Simulation summary

Within r2SCAN, orthorhombic Li2GeSe3 (Imm2) is found to have a volumetric mass density of 3.806 g/cm^3, a mean nearest-neighbour distance of 2.396 angstrom, an a of 3.914 angstrom, a unit cell dimension b of 12.09 angstrom, a lattice constant c of 5.965 angstrom and an average Li-site bond length (4 nearest neighbors) of 2.532 angstrom.